Crystal	System	Method	Remark	Result
hexagonal La₂O₃	La-site Mn (Mn_La), S = 5/2 center, net charge -1, symmetry ~C3v	DD-PBE0 on HSE06 geometries	-	N↑ − N↓ summed over all La atoms 0.03 electrons; N↑ − N↓ summed over all Mn atoms 4.65 electrons; N↑ − N↓ summed over all O atoms 0.32 electrons
ZB AlN containing 25% beryllium and 25% tin (cation basis)	zero pressure, one Al₂₄Be₁₂Sn₁₂N₄₈ SQS	DFT (PBEsol)	not checked against measurements	lattice constant a 4.421 Å
fluorine-terminated germanium (110) with one Ge-F bond per top-layer atom	etch step (*Ge)(*GeF)GeF2 + H2O(g) → (*Ge)GeF2(OH) + *GeHF (H2O breaking the Ge-Ge chain bond; once the site has reacted with 1 F2), periodic slab with a lateral area of 1.36 nm²	r2SCAN+rVV10	its k-points omit Γ, so the gap may be too wide	pre-reaction highest occupied energy level of the slab with respect to vacuum -7.65 eV; slab LUMO energy vs. vacuum before the reaction step -5.65 eV
amorphous In-Ga-Zn-O (In:Ga:Zn = 4:1:1)	O atom (bonded to 4 In; 3.75 Å from the defect) at interstitial H (charge +1; as a hydroxyl; nearest metals Ga at 2.6 Å, In at 2.6 Å, In at 2.8 Å, In at 3.0 Å and In at 3.3 Å)	HSE06 on r2SCAN geometries	such values missed their lab check; a learned potential made the glass; the structure isn't a minimum in HSE06; includes a lasting rearrangement of the glass	oxygen-17 quadrupolar coupling C_Q -3.47 MHz
a-SiO₂ (4.1 OH/nm²)	loss peak (mostly the O-H stretch of hydrogen-bonded OH bonded to Si) in the infrared difference spectrum (after less before, reacting groups only, field normal to the surface, 20 cm-1 line width) of the step O-H* + O-Ru(EtCp)* → (O)2Ru* + EtCpH (earlier: Ru(EtCp)(dmpd) binds at O-H and loses dmpd as Hdmpd; dmpd = 2,4-dimethylpentadienyl), lateral cell size 1.5 nm²	r2SCAN+rVV10	not checked against measurements; one small patch, and a learned potential made the glass; the product may have lower forms	equivalent single-line IR intensity of the bleach (peak-height basis, per cell) 16 km/mol
baddeleyite (ZrO₂)	Zr-site Ta next to Zr-site Y (Ta_Zr–Y_Zr), charge +1, spin 1/2, about C1 symmetry, nucleus: O with 2 Zr at 2.17 to 2.19 Å and 1 Y at 2.36 Å, with the most spin	HSE06 hybrid DFT	-	principal component of A(¹⁷O) with the smallest absolute value 78.3 MHz; intermediate-magnitude principal value of the ¹⁷O hyperfine tensor 79.0 MHz; oxygen-17 hyperfine interaction tensor eigenvalue farthest from zero -287 MHz; core spin-polarisation contribution to A_iso(¹⁷O) 103 MHz
gas-phase reaction Ru(C5Me5)2 → Ru(C5Me5) + C5Me5	-	a collision-limit estimate on ωB97M-V//PBE0-D3(BJ)	not checked against measurements	log₁₀ of the upper-bound high-pressure-limit rate coefficient in s⁻¹ at 200 °C -43.6; log₁₀ of the upper-bound high-pressure-limit rate coefficient in s⁻¹ at 300 °C -32.2; log₁₀ of the upper-bound high-pressure-limit rate coefficient in s⁻¹ at 400 °C -24.2
clean (2×2)-reconstructed AlN(0001̄) with aluminum adatoms	reaction Al(CH3)3(g) → Al(CH3)2* + CH3* (dissociative adsorption; Al(CH3)2 goes to the N rest atom and CH3 to the Al adatom) at an adatom and the nearest rest atom (bare Al and bare N), 1.00 nm² slab cell	ωB97M-V//r2SCAN+rVV10	r2SCAN+rVV10 missed its lab check on barriers	Ea (relative to the adsorbed state) 0.07 eV; TS energy vs. separated reactants -3.60 eV
amorphous In-Ga-Zn-O (In:Ga:Zn = 2:1:1)	Ga atom (bonded to 5 O; 2.54 Å from the defect) at interstitial H (charge -1; as a hydroxyl; nearest metals In at 2.4 Å, Ga at 2.5 Å, In at 2.8 Å, In at 2.8 Å and In at 3.2 Å)	r2SCAN meta-GGA	not checked against measurements; a learned potential made the glass; it may ionize in a larger cell; metals trap two of the electrons, and in HSE06 such forms are almost never as stable as charge +1; includes a lasting rearrangement of the glass; without the cell's charged background, about 0.2 eV higher per unit of positive charge; with the core hole its sign may differ	initial-state Ga 1s core-level binding energy shift relative to the Ga average in the defect-free film 0.17 eV; Ga 1s BE shift (initial state only, same atom, defective minus pristine) -0.14 eV
a-InGaZnO₄ at a low density of 4.75 g/cm³	O atom (bonded to 2 Ga and 1 Zn; 2.88 Å from the defect) at an O vacancy with one H 4.3 Å away (charge +1; as H on metal; the missing O was bonded to 2 In and 1 Ga; the metals nearest to the vacant site are Ga at 1.9 Å, In at 2.4 Å, In at 2.9 Å, Zn at 3.3 Å and Zn at 4.0 Å)	LAK on r2SCAN geometries	such values missed their lab check; a learned potential made the glass	oxygen-17 quadrupolar coupling C_Q 4.33 MHz
intermediate in the gas-phase oxidative addition of SiHCl₃ to Pt(CH₃)₂ to give PtH(SiCl₃)(CH₃)₂	singlet spin state, old bonds retained alongside the new	ωB97X-D3(BJ)	-	entropy difference ΔS vs. free reactants (298 K, 1 bar) -164.7 J/(mol K); bond length d_Pt–Cl of the additional bond between the two reacting species 2.65 Å; MBO(Pt–Cl) for the additional bond between reactants 1 and 2 0.20; Hirshfeld fragment charge (first reactant) 0.00 e
the gas-phase dissociative ionization e⁻ + MgCp(OSiMe3) → Mg(OSiMe3)⁺ (rearranged) + Cp + 2 e⁻	-	r2SCAN-D4//ωB97X-D3(BJ)	not checked against measurements	thermodynamic energy threshold E_thr at 0 K 10.44 eV